Calculated properties

[mTASK] CuF3 (copper(III) fluoride) in C2/m, -2.4% biaxial strain in the (001) plane: magnetization M = 0.50 μ_B/atom
[PBEsol] In4SiGe3O14 in R-3m (remark: without LO-TO splitting): highest phonon wavenumber at q = 0 (without LO–TO splitting) = 823 cm^-1
[HSE12s] Pd2CuCo9 in Immm (remark: doubtful: the cell isn't fully relaxed): density of states within about 0.4 eV of the Fermi energy = 0.290 states/eV per atom, spin polarisation in the vicinity of the Fermi level = -18.72 %, maximum local spin moment = 2.614 μ_B
[r²SCAN] Sn3Ca2O8 in C2/m, -2% uniaxial strain along [010]: unit cell dimension a = 11.39 Å, unit-cell edge length b = 6.222 Å, c lattice constant = 5.376 Å, crystal density = 5.244 g cm⁻³, mean distance to the closest neighbouring atom = 2.096 Å, shortest center-to-vertex distance in the Sn coordination polyhedron = 2.030 Å
[PBEsol] HgZnMg4O6 in C2/m: isotropic shear modulus μ (Hill approximation) = 69.52 GPa, Young's modulus E in the Hill approximation = 181.1 GPa, frequency of the highest optical mode at Γ in the computed cell = 548.3 cm^-1, isotropic Poisson ratio (VRH) = 0.302, longitudinal sound speed in the polycrystalline material = 6.321 km/s, polycrystalline shear wave velocity = 3.364 km/s
[r²SCAN+D3(BJ)-ATM] RaLi2GeSe4 in I-42m, +1.6% biaxial strain in the (001) plane: volume per atom = 26.9 Å³/atom
[PBEsol] Cu3AsSe3S in R3m, at 2 GPa: density of states within about 0.2 eV of the Fermi energy = 0.371 states/eV per atom
[mBEEF] Zr3PdAl3Ge2 in P-62m: heat of formation = -0.77 eV per atom